Simulation summary

crystal  symmetry  system  method  surface energy per unit area [J/m^2]
B20 FeSi  -  (110) facet  DFT (r2SCAN)  2.1
BiSr4O7  P2_1  (001) facet  DFT (r2SCAN)  0.8